First-principles data

In3Pd12Nb (space group P4/mmm)
functional: DFT-r2SCAN
mean interband ε2 from 800 to 2500 nm: 42

Au4AgSr2Ge3 (space group P-4m2)
functional: DFT-r2SCAN
mean interband ε2 from 800 to 2500 nm: 26

Ga4Pd2Hf3 (space group C2/m)
functional: DFT-r2SCAN
mean interband ε2 from 800 to 2500 nm: 36

Bi2Pd2La (space group P2_1/m)
functional: r2SCAN+rVV10
mean interband ε2 from 800 to 2500 nm: 32

MnCoSb (space group P4/nmm)
functional: DFT-r2SCAN
mean interband ε2 from 800 to 2500 nm: 23

Cu2Ni2Ca3As4 (space group P-3m1)
functional: DFT-r2SCAN
mean interband ε2 from 800 to 2500 nm: 13

Sc2Re3Al (space group P63/mmc)
functional: DFT-r2SCAN
mean interband ε2 from 800 to 2500 nm: 31

Sc6GeSe3S2 (space group C2/m)
functional: DFT-r2SCAN
mean interband ε2 from 800 to 2500 nm: 9.2

HfGeSe (space group P4/nmm)
functional: DFT-r2SCAN
mean interband ε2 from 800 to 2500 nm: 11

Ir5Sc2Ge (space group Pbam)
functional: DFT-r2SCAN
mean interband ε2 from 800 to 2500 nm: 44

Ga2CuZr (space group P4/mmm)
functional: DFT-r2SCAN
mean interband ε2 from 800 to 2500 nm: 21

MnP-type palladium monosilicide (space group Pnma)
functional: DFT-r2SCAN
mean interband ε2 from 800 to 2500 nm: 18